DFT results

compound & case & method & remark & apparent reaction barrier measured from the isolated neutral site and gaseous H2 [eV] \\
\hline
regular Si-O bond near the interface of amorphous SiO2 on β-Ga2O3(-201) & 1.7 Å into the amorphous SiO2 from interface 1, total charge 0, reaction: Si-O + H2 → Si-H + H-O & HSE06 & one path at one site in one model; the bonds that change differ from those named; an end point may not be fully relaxed; more than one step, with one saddle converged; not checked against measurements & 1.82 \\